Calculated properties

When ordered Cs0.5Rb0.5LiS (P4mm) is calculated with optB88-vdW, the CBM effective mass is 0.33 m0.

When ScHgRbF6 (P312) is calculated with LDA (remark: doubtful: it includes the strain energy of another functional's geometry), the heat of formation is -3.00 eV per atom.